Computed values

HSE06 predicts that copper(II) aluminate spinel (-0.5% uniaxial strain parallel to [111]) has a net magnetic moment μ of 0.14 μB per atom.
PBEsol predicts that RuAg2Cu3 (P3m1) has a net magnetic moment μ of 0.07 μB per atom.